We ran DD-RSH-CAM on a cobalt interstitial in β-Ga2O3 (remark: a lower state may be missing; less sure for a partly filled d or f shell; an unsure finite-size correction; the carriers may be the host's own; a charge may not be stable; the host's gap may be too wide; this method missed its lab check) and found that its charge-state transition level (+5/+3) referenced to the VBM is 0.73 eV and its charge-state transition level (+5/+3) under the CBM is 5.02 eV.

When a tin-on-indium substitution in wurtzite InN (P6_3mc) is calculated with HSE06 + a hydrogenic model with r2SCAN's band mass (remark: an unsure finite-size correction; this method missed its lab check), the charge-state transition level (+1/0) referenced to the VBM is 0.68 eV and the charge-state transition level (+1/0) under the CBM is 0.00 eV.

When an intralayer Ti interstitial in free-standing monolayer InSe is calculated with rev-vdW-DF2 (remark: the same atoms are lower as another defect; such values missed their lab check), the charge-state transition level (+1/0) referenced to the VBM is 0.35 eV, the charge-state transition level (+1/0) under the CBM is 1.11 eV, the absolute (+1/0) transition level (vacuum level = 0) is -5.81 eV, the charge-state transition level (0/-1) referenced to the VBM is 1.69 eV, the charge-state transition level (0/-1) under the CBM is -0.22 eV and the absolute (0/-1) transition level (vacuum level = 0) is -4.47 eV.

We ran DD-r2SCAN on an osmium-on-aluminum substitution in wurtzite AlN (P6_3mc) (ground-state configuration in each charge state) (remark: not checked against measurements) and found that its charge-state transition level (+1/0) referenced to the VBM is 3.64 eV, its ∂(ε(+1/0) − E_VBM)/∂P is 6 meV/GPa and its d[E_C − ε(+1/0)]/dP is 38 meV/GPa.

When an argon interstitial in alpha-Al2O3 (R-3c) is calculated with r2SCAN with HSE06 band edges (remark: the carriers may be the host's own; a lower state may be missing; the guest may have taken a host atom's site; an unsure finite-size correction; the host's gap may be too narrow; the carriers probably lie mostly on the host's atoms), the charge-state transition level (+3/+2) referenced to the VBM is 1.62 eV and the charge-state transition level (+3/+2) under the CBM is 6.49 eV.

When an antimony-on-indium substitution in ordered In0.125Al0.875N (Cm) (atomically ordered alloy) is calculated with r2SCAN with HSE06 band edges (remark: the host's gap may be too narrow), the charge-state transition level (+2/+1) referenced to the VBM is 3.12 eV, the charge-state transition level (+2/+1) under the CBM is 1.41 eV, the charge-state transition level (+1/0) referenced to the VBM is 3.39 eV and the charge-state transition level (+1/0) under the CBM is 1.14 eV.

We ran HSE06 on P on N's site in ScAl7N8 (Cm) (an ordered alloy, on the 2a site with 4 Al neighbours at a mean 1.94 Å) (remark: an unsure finite-size correction; the host's gap may be too narrow) and found that its charge-state transition level (+6/+2) referenced to the VBM is 0.67 eV and its charge-state transition level (+6/+2) under the CBM is 4.70 eV.

When interstitial Mo in HfO2 (Pca21) is calculated with DD-RSH-CAM (remark: a lower state may be missing; less sure for a partly filled d or f shell; this method missed its lab check), the charge-state transition level (+2/+1) referenced to the VBM is 4.05 eV, the charge-state transition level (+2/+1) under the CBM is 3.06 eV, the charge-state transition level (+1/0) referenced to the VBM is 5.04 eV and the charge-state transition level (+1/0) under the CBM is 2.06 eV.

When a fluorine-on-oxygen substitution in ordered Hf0.5Zr0.5O2 (P2_1) (chemically ordered alloy, host site 2a with 2 Zr/1 Hf/1 O coordination, d_avg = 2.21 Å) is calculated with r2SCAN with HSE06 band edges + a polaron self-interaction correction (remark: a charge may not be stable; the host's gap may be too narrow; the carriers probably lie mostly on the host's atoms; this method missed its lab check), the charge-state transition level (+1/0) referenced to the VBM is 4.94 eV and the charge-state transition level (+1/0) under the CBM is 0.77 eV.

When a cobalt interstitial in zinc-blende Si0.5Ge0.5 (ordered alloy, total magnetic moment 2 μB for q = +1 and 3 μB for q = 0) is calculated with HISS (remark: this method missed its lab check), the charge-state transition level (+1/0) referenced to the VBM is 1.28 eV and the charge-state transition level (+1/0) under the CBM is 0.07 eV.

We ran HSE06 on a zirconium-on-copper substitution in cuprite Cu2O (remark: spin-orbit coupling matters here, and is left out; less sure for a partly filled d or f shell) and found that its charge-state transition level (+3/+1) referenced to the VBM is 0.66 eV and its charge-state transition level (+3/+1) under the CBM is 1.37 eV.

When a lanthanum-on-yttrium substitution in cubic Y2O3 (Wyckoff 8a site, 6-fold coordinated by O, mean neighbour distance 2.28 Å) is calculated with DD-RSH-CAM (remark: less sure for a partly filled d or f shell; a charge may not be stable; the carriers may be the host's own; the host's gap may be too wide), the charge-state transition level (-1/-2) referenced to the VBM is 6.92 eV and the charge-state transition level (-1/-2) under the CBM is 0.16 eV.